Computed values

crystal	system	method	remark	result
HCN adsorbed on Hf/N-terminated HfN(100)	-	rev-vdW-DF2	the program warned about an electronic state	shortest C-Hf distance (adsorbate C, surface Hf) 2.24 angstrom; shortest N-Hf distance (adsorbate N, surface Hf) 2.12 angstrom; intramolecular C–H bond length of the adsorbed species 1.11 angstrom; intramolecular C–N bond length of the adsorbed species 1.27 angstrom
CF2 precursor or reactant on a fluorinated monoclinic HfO2(-111) surface with 18.3 fluorine atoms per nm²	non-dissociative adsorption, θ = 0.76 nm⁻²	r2SCAN+rVV10	the surface is metastable, as it has a lower form	shortest adsorbate–surface C–Hf distance 2.49 angstrom; largest change in C-F bond length on adsorption -0.029 angstrom